{"formula": "monoclinic ZrO2", "sg": "P21/c", "case": "C on O's site next to Y on Zr's site, charge +2, spin 1/2, on the O site with 3 Zr at a mean 2.09 Å, about C1 symmetry, nucleus: Zr with 6 O at 2.07 to 2.24 Å and 1 C at 2.31 Å, 2.31 Å from the atom with the most spin", "xc": "DD-PBE0 on HSE06 geometries", "remark": "the isotropic part lacks core polarization", "⁹¹Zr dipolar hyperfine term T (A∥ = a_iso + 2T) [MHz]": -12.4}